First-principles data

the reaction CCHCHCCHCHC* → CCHCHCCHCC* + H* on Rh(211) by RPBE//rev-vdW-DF2 -> E_a from the adsorbed reactant 1.35 eV